Calculated properties

neutral complex [Ce(C10H13N2O8)(H2O)2] in water, distorted dodecahedral, doublet, ligand bound by 2 amine N and 4 carboxyl O, protonated at carboxyl O; ligand, in any protonation state: ethylenediaminetetraacetate by ωB97M-V/SMD//B3LYP-D4 with no outer waters -> E(HOMO) -8.473 eV, energy of the lowest unoccupied molecular orbital (which may be diffuse) 0.483 eV, continuum solvation energy -333.6 kJ/mol, molecular dipole moment 22.09 D
aqueous [Fe(C10H12N2O8)(OH)]²⁻, distorted pentagonal bipyramidal, sextet, ligand bound by 2 amine N and 4 carboxyl O; ligand, in any protonation state: ethylenediaminetetraacetate by ωB97M-V/SMD//B3LYP-D4 with no outer waters -> E(HOMO) -9.211 eV, energy of the lowest unoccupied molecular orbital (which may be diffuse) -0.283 eV, continuum solvation energy -782.1 kJ/mol, dipole moment μ about the centre of mass 20.73 D